* Si: silicon with 1 B and 2 P added, and 2 Si removed, in charge state +1, structure 822b4d: r2SCAN energy relative to the initial configuration -0.58 eV
* HfO2: polar orthorhombic HfO2 with 3 Si and 1 H added, and 3 Hf removed, in charge state −1, structure 4dce68: r2SCAN energy relative to the initial configuration -2.60 eV